With DFT (r2SCAN), we obtain for wurtzite AlP [P63mc, No. 186] a volume of 20.5 Å³ per atom.